First-principles data

According to r2SCAN meta-GGA, hexagonal SrPt<sub>2</sub>Zn<sub>3</sub> [P6/mmm] has an absorptive part of the interband relative permittivity at 3 eV of 7.0 and an absorptive part of the interband relative permittivity at 5 eV of 5.5.
According to r2SCAN+U+rVV10, monoclinic RbV<sub>2</sub>Br<sub>6</sub> [C2/m] has a 44 component of the elastic stiffness tensor in Voigt notation of 8.2 GPa, a 55 component of the elastic stiffness tensor in Voigt notation of 8.6 GPa, a 66 component of the elastic stiffness tensor in Voigt notation of 12.4 GPa, a 15 component of the elastic stiffness tensor in Voigt notation of 4.7 GPa, a 25 component of the elastic stiffness tensor in Voigt notation of -3.9 GPa and a 35 component of the elastic stiffness tensor in Voigt notation of -0.4 GPa.
At the r2SCAN+U level, monoclinic Fe<sub>6</sub>OF<sub>11</sub> [Cm] shows a 46 component of the elastic stiffness tensor in Voigt notation of 11.8 GPa.
At the r2SCAN meta-GGA level, monoclinic Y<sub>3</sub>Pd<sub>2</sub>Cu<sub>4</sub> [C2/m] shows a spectral reflectance R(λ) at 450 nm of 48 %, a spectral reflectance R(λ) at 550 nm of 48 %, a spectral reflectance R(λ) at 633 nm of 58 % and a spectral reflectance R(λ) at 650 nm of 62 %.
At the r2SCAN+U level, monoclinic Ac<sub>2</sub>CoRhO<sub>6</sub> [P2<sub>1</sub>/c] shows a cobalt electric field gradient (V<sub>zz</sub>) of 9.05 ×10²¹ V/m², a cobalt electric field gradient (EFG) asymmetry parameter of 0.29, a magnitude of the Co quadrupole coupling constant of 91.9 MHz, a highest NQR transition frequency for Co of 19.5 MHz, a rhodium electric field gradient (V<sub>zz</sub>) of -14.7 ×10²¹ V/m² and a rhodium electric field gradient (EFG) asymmetry parameter of 0.66.
According to r2SCAN+rVV10, monoclinic Ba<sub>4</sub>RhI<sub>2</sub>Cl [P2/m] has a spectral reflectance R(λ) at 450 nm of 26 %, a spectral reflectance R(λ) at 550 nm of 24 %, a spectral reflectance R(λ) at 633 nm of 25 % and a spectral reflectance R(λ) at 650 nm of 25 %.
At the r2SCAN meta-GGA level, hexagonal NdCdTl [P6<sub>3</sub>/mmc] shows a Fermi-level density of states of 0.50 per eV per atom.
According to r2SCAN meta-GGA, rhombohedral Sc<sub>2</sub>Ni<sub>3</sub>Zn<sub>2</sub> [R-3m] has a real permittivity ε′ at 633 nm of 2.9 and an imaginary dielectric function ε<sub>2</sub>(633 nm) of 20.
According to r2SCAN+SOC, orthorhombic Sr(BF<sub>4</sub>)Br [Pmn2<sub>1</sub>] has a valence-band spin splitting of 0.00 meV and a CB spin splitting of 0.00 meV.
According to r2SCAN meta-GGA, tetragonal LiSrSnN [I4mm] has a product of resistivity and electron mean free path along the least favourable axis of 157 ×10⁻¹⁶ Ω m².
According to r2SCAN meta-GGA, tetragonal ScHfIr<sub>6</sub> [P4/mmm] has a volume-specific absorption cross-section σ<sub>abs</sub>/V of a small sphere in H₂O (400–700 nm) of 13 μm²/μm³ and a volume-specific absorption cross-section σ<sub>abs</sub>/V of a small sphere in H₂O (700–1350 nm) of 4.1 μm²/μm³.
According to r2SCAN+rVV10, trigonal Hg<sub>3</sub>SiO<sub>2</sub>F<sub>6</sub> [P-3m1] has a ΔE(VB1–VB2) of 0.03 eV.
According to r2SCAN meta-GGA, V4MoMn3 [P4/mmm] has a product of resistivity and electron mean free path along the least favourable axis of 334 ×10⁻¹⁶ Ω m².
At the r2SCAN+rVV10 level, monoclinic AgBSe<sub>2</sub> [C2/c] shows a selenium electric field gradient (V<sub>zz</sub>) of -19.5 ×10²¹ V/m² and a selenium electric field gradient (EFG) asymmetry parameter of 0.57.
According to r2SCAN+U+rVV10, monoclinic Mn(NH<sub>2</sub>SO<sub>3</sub>)<sub>2</sub>·4H<sub>2</sub>O [P2<sub>1</sub>/c] has a depth of the other spin channel's band edge below the valence band maximum of 1.51 eV and a width of the fully spin-polarized energy window above the CBM of 0.19 eV.
At the r2SCAN meta-GGA level, cubic IrSi<sub>2</sub> [Fm-3m] shows a bulk modulus of 201 GPa.